Computed values

Formula, Space group, System, Method, Remark, Result, lab value
Hf12Ir3Pt, Fm-3, -, DFT (PBEsol), -, formation energy -0.48 eV/atom, -
MgCd2ZnO4, "P1, no. 1", "neutral missing Mg atom (v_Mg), supercell size: 32 atoms", hybrid DFT (HSE06), -, computed gap between filled and empty levels 0.940 eV; net spin moment of the cell 2 μB; largest spin moment on one atom 0.675 μB, -
Ni5GeSi, "P4/mmm, no. 123", "neutral missing Ge atom (v_Ge), supercell size: 28 atoms", DFT-LDA, -, density of states within about 0.4 eV of the Fermi level 1.109 states/eV per atom, -
Ba2Zn2O2SeTe, P3m1, "(11-20) surface, 10.5 Å film", DFT (r2SCAN), -, computed smallest direct gap 2.435 eV, -
rutile titania, "P42/mnm, no. 136", -, hybrid DFT (HSE06), -, computed widest gap near the Fermi level 3.431 eV; computed gap between filled and empty levels 3.431 eV, "band gap = 3.0 eV (rutile, bulk)"
MnFe3PtPd, -, "(110)-cut slab, thickness: approx. 8 Å, indexing: ordered cell, substitution: Ni for outermost Mn", DFT (PBEsol), doubtful, density of states within about 0.2 eV of the Fermi level 1.110 states/eV per atom; spin polarisation near the Fermi level -44.63 %, -
K2AuAgO4, Amm2, "neutral Au vacancy, 32-atom cell", PBEsol+D3(BJ), doubtful, computed widest gap near the Fermi level 0.592 eV, -
TiGeO4, "I41md, no. 109", "neutral missing Ti atom (v_Ti), supercell size: 48 atoms", DD-r²SCANH, "doubtful: the moment doesn't fit the electron count, so bands are partly filled on this k-mesh", computed widest gap near the Fermi level 1.648 eV; computed gap between filled and empty levels 0.000 eV; net spin moment of the cell 2.5 μB; largest spin moment on one atom 0.757 μB, -
BiSbSi2O7, "C2, no. 5", -, DFT (r2SCAN), -, hole mass (harmonic mean over directions) 1.083 m_e, -
V4GeSiN2, P-6m2, -, PET-OMat-S (machine-learned potential), -, formation energy -0.78 eV/atom, -
LaScCu4, P6/mmm, "neutral Sc-on-La antisite, 24-atom cell", r²SCAN+SOC, -, density of states within about 0.4 eV of the Fermi level 0.688 states/eV per atom, -
CaMgSbI, "R-3m, no. 166", "isolated sheet, 2-layer-thick film", HSE06+D3, -, electron affinity 3.50 eV, -
MgIrRhAl, "F-43m, no. 216", "(110) surface plane, thickness t = 4.3 Å", r²SCAN+SOC, -, density of states within about 0.2 eV of the Fermi level 0.892 states/eV per atom, -
Y3PSbAs, "C2/m, no. 12", -, DFT-LDA, doubtful: it includes the strain energy of another functional's geometry, energy of mixing from Y3PSb2 and Y3PAs2 in the P-3m1 structure 23.53 meV/atom, -
TeSe, "P212121, no. 19", "(001) surface plane, thickness t = 5.6 Å", hybrid DFT (HSE06), -, computed smallest direct gap 1.568 eV, "bulk Se0.5Te0.5 (alloy, P3121): optical gap = 0.75 eV (approximate, nominal composition, optical absorption)"
scheelite-type barium molybdate, "I41/a, no. 88", -, hybrid DFT (HSE06), -, computed widest gap near the Fermi level 5.585 eV; computed gap between filled and empty levels 5.585 eV, "optical gap = 4.3 eV (scheelite, powder, solid-state synthesis at 900 C, crystallite size 154 nm, UV-Vis absorption)"
barium orthovanadate, "R-3m, no. 166", "Cr at the vanadium position (Cr_V), 1/4 substitution", DFT (PBEsol), -, substitution energy 2.50 eV, -
Zr3Fe, "P4/mmm, no. 123", "(110) surface plane, thickness t = 4.5 Å", hybrid DFT (HSE06), -, computed band gap 0.00 eV, -
ZrFe4P2, "P42/mnm, no. 136", "neutral missing Fe atom (v_Fe), supercell size: 28 atoms", DFT (r2SCAN), -, mean outward shift of the defect site's first shell of neighbours -0.065 Å; largest shift of a host atom 0.132 Å, -
PbSnSSe, "P2/m, no. 10", "Bi at the Pb position (Bi_Pb) (next to 4 S and 2 Se), 1/8 substitution", hybrid DFT (HSE06), "doubtful: the cells may differ in a second way, such as a distortion that only some of them made, so their differences needn't come from the stated change", substitution energy 0.93 eV, -
SnPtS2Se2, "C2, no. 5", "Fe at the Sn position (Fe_Sn), 1/4 substitution", r²SCAN0, -, computed widest gap near the Fermi level 1.460 eV; computed gap between filled and empty levels 1.460 eV; net spin moment of the cell 4 μB; largest spin moment on one atom 3.623 μB, -
Zr2ZnAl, "Amm2, no. 38", "(010) surface plane, thickness t = 5.0 Å", MACE-MPA-0 (machine-learned potential), -, surface energy 1.59 J/m2, -
Cu4Zn2SiGeS4Te4, "Amm2, no. 38", -, PET-MAD-S 1.6 (machine-learned potential), -, formation energy -0.39 eV/atom, -
Ti12NiAl3, "P4/mmm, no. 123", "neutral missing Ti atom (v_Ti) (site 4 of 5), supercell size: 32 atoms", DFT (r2SCAN), -, mean outward shift of the defect site's first shell of neighbours -0.081 Å; largest shift of a host atom 0.496 Å, -
Zr2RuZn, "P4/mmm, no. 123", -, DFT (PBEsol), -, density of states within about 0.4 eV of the Fermi level 0.587 states/eV per atom, -
Pt8Ni, I4/mmm, "(100) surface, 16.5 Å film", DFT (PBEsol), -, net magnetic moment 0.21 μB/atom, -
KScIn2Br6, "R3, no. 146", -, RS-DDH, -, computed widest gap near the Fermi level 4.278 eV; computed gap between filled and empty levels 4.278 eV, -
Zr6AlAs2, "P-62m, no. 189", "(10-10) surface plane, thickness t = 12.7 Å", r²SCAN+D3(BJ), -, work function 3.49 eV, -
NaCu2H2Se2O10, "C2/m, no. 12", -, DFT (r2SCAN), -, largest spin moment on one atom 0.343 μB, -
CsKNaI3, "C2/m, no. 12", -, MACE-MPA-0 (machine-learned potential), -, volume 46.3 Å³/atom, -
Hf5CuZn4, "P4/mmm, no. 123", "(110) surface plane, thickness t = 9.2 Å", hybrid DFT (HSE06), -, work function 4.32 eV, -
Mg3MnO4, Cmmm, "Al substituting for Mn, 1 in 8", DFT (PBEsol), "doubtful: the moment doesn't fit the electron count, so bands are partly filled on this k-mesh", computed widest gap near the Fermi level 1.136 eV; computed gap between filled and empty levels 0.000 eV, -